ωB97X-D3(BJ) predicts that gaseous TiCl2(NH2)2⁺ (doublet, cation of: diamidodichlorotitanium) has a lowest Hirshfeld spin population on one amido ligand of 0.30 and a highest Hirshfeld spin population on one amido ligand of 0.80.